Computed values

W5Ru3 (P-4m2, No. 115) | PBEsol | volume per atom: 15.0 Å³ per atom